molybdenum zirconium vanadium selenide Mo<sub>2</sub>ZrVSe<sub>8</sub> [P-3m1, #164] by rVV10 → V/N 22.1 Å^3/atom
Sc3Ga2AlN6 [P3m1], +3% biaxial strain in the (0001) plane by GGA-PBE → relative change in the (0001) interplanar spacing -3.621 %
fcc nickel by GGA-PBE → net magnetic moment μ 0.63 μ_B/atom [expt.: saturation moment per atom 0.6 μB (bulk value)]
lithium thiophosphate [I-42m, #121] by optB88-vdW → V/N 19.7 Å^3/atom
tin lead germanide SnPb<sub>2</sub>Ge<sub>3</sub> [I-4m2, #119] by r2SCAN+D3(BJ) → DOS within ~0.2 eV of E<sub>F</sub> 0.124 states/eV per atom
titanium ditelluride, 2D sheet, in-plane strain: +1.2%, biaxial by r²SCAN → theoretical energy band gap 0.00 eV
tungsten nitride W<sub>4</sub>N<sub>3</sub> [I4/mmm, #139], at 4 GPa by PET-OMAD-S (machine-learned potential) → V/N 10.8 Å^3/atom
KVF6 [P42/mcm] by r²SCAN → highest spin moment of any atom 0.000 μB
hafnium titanium nitride HfTi<sub>5</sub>N<sub>6</sub> [P2/m, #10], -3.6% biaxial strain parallel to (001) by MS2 → V/N 9.4 Å^3/atom
lanthanum palladium germanide LaPd<sub>2</sub>Ge<sub>2</sub> [I4/mmm, #139], at 8 GPa by LDA → V/N 17.5 Å^3/atom
Fe-Co compound Fe<sub>3</sub>Co [Pm-3m, #221], in the unit cell of Fe<sub>3</sub>Pt by GGA-PBE → DOS within ~0.2 eV of E<sub>F</sub> 1.338 states/eV per atom, degree of spin polarisation around E<sub>F</sub> -76.94 %, highest spin moment of any atom 2.729 μB
bismuth telluroiodide, 2D sheet, in-plane strain: +2%, biaxial by BLYP (remark: without LO-TO splitting) → highest phonon wavenumber at q = 0 (without LO–TO splitting) 132 cm⁻¹